Calculations on Zn3Mg2Se4Te (space group R3m) (under uniaxial strain of -2.4% in the [1-100] direction) with r²SCAN (remark: without LO-TO splitting) yield a highest optical phonon frequency at Γ of 342 1/cm. Calculations on Hg2Zn3CdS5Se (space group Cm) (+1.2% biaxial strain parallel to (001)) with TM yield a computed direct gap Eg,dir of 0.588 eV.